Computed values

When Ta3Cr3C4 in P-3m1 (at 5 GPa) is calculated with GGA-PBEsol, the volume is 11.1 Å³/atom.

We ran GGA-PBE on RuCo2Si6 in Immm and found that its volume is 13.6 Å³/atom.